Computed values

- CaZnCu4O6 (Pmm2, No. 25): MACE-MPA-0 (machine-learned potential) bulk modulus 75 GPa
- Si5Ge3 (P-43m, No. 215): MACE-MPA-0 (machine-learned potential) bulk modulus 77 GPa